Calculated properties

crystal, system, method, remark, solution energy (taking up rock-salt BaO and giving off monoclinic HfO2) [eV per Ba], change on doping in the vacuum-level step (face near the dopants minus far face) [eV]
"freestanding HfO2 membrane with (-111) faces and 6 cation layers, derived from the monoclinic P21/c polymorph", "1 Hf of the second cation layer replaced by Ba, with 1 O vacancy, per 44 Å² cell, no adsorbates", LDA on r2SCAN+rVV10 geometries, not checked against measurements, 1.431, -0.55